rock-salt GaAs (space group Fm-3m, cubic) by DFT-LDA => bulk modulus B 91 GPa; vs measured: GaAs (cubic, F-43m): bulk modulus = 75 GPa
TiIrCo2Si4 (space group Pm, monoclinic) by SevenNet-l3i5 (machine-learned potential) => bulk modulus B 125 GPa